Compound  Case  Method  Remark  Result
SiHF/Ti$_5$Si$_3$(0001) with mixed Si/Ti termination  -  rev-vdW-DF2  this method missed its lab check; the program warned about an electronic state  energy of formation from HF(g), SiH$_4$(g) and H$_2$(g) -2.57 eV
Mo self-diffusion along the Σ11 (113)[1-10] symmetric tilt grain boundary in bcc Mo  -  RPBE  the same calculation in r2SCAN missed its lab check  activation energy for diffusion along [1-10] (including any defect formation energy) 1.92 eV; activation energy for diffusion along [33-2] (including any defect formation energy) 2.14 eV; activation energy in the easiest direction minus the bulk value -2.03 eV
amorphous Ga-Zn-O with Ga:Zn = 1:5  O atom (bonded to 1 Ga and 2 Zn; 3.21 Å from the defect) at interstitial H (charge -1; as H on metal; nearest metals Zn at 1.7 Å, Zn at 1.8 Å, Zn at 2.6 Å, Zn at 3.3 Å and Zn at 3.3 Å)  r2SCAN  such values missed their lab check; a learned potential made the glass; usually not the lowest form at this charge  ¹⁷O quadrupole coupling constant (C_Q) 4.61 MHz; EFG tensor asymmetry 0.52
vacuum-separated ZrO$_2$ (001) slab containing 6 cation planes and constructed from the non-centrosymmetric orthorhombic structure (space group Pca2_1)  polar axis c, at +1.5% biaxial strain, with 1 × (OH⁻ added on the positive face and H⁺ added on the negative face) per 27 Å² cell  r2SCAN+rVV10  not checked against measurements  E$_{surf}$ (mean of both faces, relative to the equally strained crystal and free H2O at 0 K) 1.39 J/m^2; energy relative to the bulk monoclinic (P21/c) phase without strain and free H2O at 0 K 453.7 meV per cation; ΔE$_{bulk}$ of the parent crystal at the same strain vs. the strain-free m-phase (P21/c) 55.2 meV per cation
the reaction SiHOH* → OH* + SiH* on Si-terminated hexagonal MoSi2(10-11)  -  r2SCAN+rVV10//rev-vdW-DF2  not checked against measurements  ΔE of reaction with adsorbates at infinite separation -0.32 eV
CuAu-ordered GaAlAs$_2$  potassium at an interstitial site (K$_{\mathrm{i}}$), an ordered alloy  DD-RSH-CAM  this charge state isn't settled  shortest K–As bond length, q = -1 2.87 Å
the reaction Ti(N(CH3)2)4(g) + 2 Al(CH3)2Cl(g) → TiAl(s) + Al(CH3)Cl2(g) + 1/2 HN(CH3)2(g) + 7/2 CH3NCH2(g) + 3 CH4(g)  -  RPBE//rev-vdW-DF2  this method missed its lab check, putting depositions too far uphill  reaction energy without zero-point or thermal corrections 2.26 eV; reaction free energy ΔG(T = 200 °C, p$_i$ = 1 bar for each gas) -1.06 eV; reaction free energy ΔG(T = 300 °C, p$_i$ = 1 bar for each gas) -1.69 eV; reaction free energy ΔG(T = 400 °C, p$_i$ = 1 bar for each gas) -2.31 eV
gaseous AlMe(OSiH3)⁺  singlet, cation of: methyl(siloxo)aluminium  ωB97X-D3(BJ)  -  Al–C interatomic distance 1.904 Å; Al–O interatomic distance 1.614 Å; ∠C–Al–O 180 deg
ZrCl$_4$ adsorbate on the clean (110) surface of tantalum  coverage 0.81 per nm², intact  r2SCAN+rVV10  partly dissociated, with a bond stretched by over 18%  net charge of the adsorbed species by Bader partitioning -1.78 e; change in work function on adsorption (ΔΦ) -0.84 eV
2H-AlN  nitrogen vacancy defect next to a carbon-on-nitrogen substitution (Vac$_{\mathrm{N}}$–C$_{\mathrm{N}}$), in its lowest form at each charge  r2SCAN  not checked against measurements  minimum eigenvalue of the elastic dipole tensor P(q = +2), electron chemical potential at the VBM (positive for a defect that expands the host) 10.8 eV; intermediate principal value of the force dipole tensor (elastic dipole, positive for dilation of the crystal) in the +2 charge state, E$_F$ at the valence band top 11.2 eV; maximum principal elastic dipole, charge +2, E$_F$ − E$_{VBM}$ = 0 (positive for expansion) 22.9 eV
elementary step Co(CH$_2$CCH$_2$)(CO)$_3$* + * → Co(CO)$_3$* + CH$_2$CCH$_2$* on Co(0001)  -  RPBE//rev-vdW-DF2  this method puts whole depositions too far uphill; a ligand is bound by another atom than usual; the program warned about an electronic state  ΔE of reaction with adsorbates at infinite separation -0.33 eV
O vacancy binding two H atoms in amorphous Ga-Zn-O (Ga:Zn = 2:1)  mean over sites  HISS  a learned potential made the glass; not checked against measurements  charge-state transition level (0/2+) under the CBM 0.44 eV; E$_C$ − ε(+2/0) after any downhill hop in each charge state 0.52 eV
clean Cu(111) single-crystal surface  ordered monolayer of the thiol C11H24S (R-SH → RS* + ½ H2, R = undecyl), 3.64 molecules per nm², 1 per cell  r2SCAN+rVV10 on rev-vdW-DF2 geometries  this kind of calculation missed its lab check; without the metal adatoms that real thiolates bind; such changes were mostly too negative  work function shift relative to the uncoated surface -1.05 eV
polar orthorhombic Hf$_{0.5}$Zr$_{0.5}$O$_2$ (space group 29) with cation-site Ca at 3.12% and compensating O vacancies on 1.56% of the O sublattice  stress-free, one quasi-random Zr16Hf15CaO63 cell, uniform polarization reversal with oxygen crossing the cation planes, through Pbcm  r2SCAN+rVV10  this method missed its lab check; real films switch at far lower fields  intrinsic coercive field for forward switching, from the steepest slope of the energy path 16.6 MV/cm; intrinsic E$_c$ from the steepest slope of the path (backward) 16.6 MV/cm
beta-Si$_3$N$_4$  antimony-on-silicon substitution (Sb$_{\mathrm{Si}}$), charge -1, Sb relaxed off the site, like an interstitial beside a vacancy, no free-carrier scattering, 1e20 defects/cm³, averaged over directions  r2SCAN + T-matrix and Boltzmann transport  this method missed its lab check on dopants that give free carriers; the defect's scattering is probably a little low; this method makes the pure crystal's conductivity far too high  lattice thermal conductivity at 300 K with defect scattering from force-constant changes only 95.7 W m⁻¹ K⁻¹
oxygen vacancy in 1:4:1 amorphous In-Ga-Zn oxide (In:Ga:Zn cation ratio)  174-atom sample no. 8  r2SCAN  a learned potential made the glass; not checked against measurements  average relative energy across all O sites, each only locally relaxed, with the most stable configuration found as zero, charge +2 1.61 eV; σ(E) across all O sites, charge state +2, local relaxation only 0.83 eV